Computed values

SrCaTi2O6 (Imm2) was studied in DFT (r2SCAN) (remark: without LO-TO splitting), where its highest phonon wavenumber at q = 0 (without LO–TO splitting) equals 829 cm^-1. Ca2Au (Cmce) (-1% uniaxial strain along [100]) was studied in hybrid DFT (HSE06), where its average volume per atom equals 34.6 Å³ per atom.